Computed values

compound  space group  method  remark  total magnetic moment per atom [μB/atom]
Sr₆Ge₂V₃O₁₆  I4/mmm, #139  DFT (r2SCAN)  the magnetic order is undecided  0.1